DFT results

PBEsol on HSE06 geometries predicts that the complex formed by a carbon-on-oxygen substitution and a magnesium-on-hafnium substitution in baddeleyite-type HfO2 (charge -1, spin 1/2, on the O site with 3 Hf at a mean 2.08 Å, about C1 symmetry, nucleus: Hf with 6 O at 2.08 to 2.31 Å and 1 C at 2.21 Å, 2.21 Å from the atom with the most spin) (remark: this charge is never the stable one) has an atomic spin population (Voronoi partitioning) of 0.026 electrons.